NpOCl (R-3m, #166)
functional: r2SCAN+rVV10
electron effective mass for density of states calculations: 3.6 m_0
N_c at 300 K: 1.7e+20 cm⁻³
energy difference from the first conduction band to the next with the same spin: 0.29 eV
hole effective mass: 10 m_0
valence-band density-of-states effective mass: 9.3 m_0
VB effective density of states at 300 K: 7.2e+20 cm⁻³

C16H12Ca3N2O16 (P-1)
functional: HSE06 hybrid DFT
calculated bandgap: 4.28 eV

Al2RhRu (P4/mmm, #123)
functional: r2SCAN meta-GGA
small-sphere absorption in water over the 400–700 nm range: 18 μm²/μm³
small-sphere absorption in water over the 700–1350 nm range: 11 μm²/μm³

V4SbTe8 (F-43m, #216)
functional: r2SCAN+rVV10
plasma energy ħω_p: 1.88 eV
rms Fermi velocity ⟨v_F²⟩^(1/2): 2.74 ×10⁵ m/s
ρλ: 62.0 ×10⁻¹⁶ Ω m²
charge-current spin polarization P_j: -38 %

Pm2PrCe3N6 (C2/m, #12)
functional: r2SCAN meta-GGA
mean Bader effective charge Q_B of Ce: 1.83 e
mean Bader effective charge Q_B of Pr: 1.73 e
mean Bader effective charge Q_B of Pm: 1.76 e
mean Bader effective charge Q_B of N: -1.79 e

Au2AgIrBa6 (R3, #146)
functional: r2SCAN meta-GGA
Ag-site V_zz: -1.41 ×10²¹ V/m²
η of the EFG at Ag: 0.00

Zn3Cu2Sc2 (C2/m, #12)
functional: r2SCAN meta-GGA
elastic stiffness C46: -0.3 GPa

Ta2Nb5Co6 (R-3m)
functional: r2SCAN meta-GGA
mean local plus induced spin moment per Co atom: 0.90 Bohr magnetons